Calculated properties

Hf3Ti2S5Se5 [No. 8] | r²SCAN+rVV10 | atomic volume 22.8 Å3/atom
Au3Ag [No. 65] | PET-OMat-S (machine-learned potential) | atomic volume 17.9 Å3/atom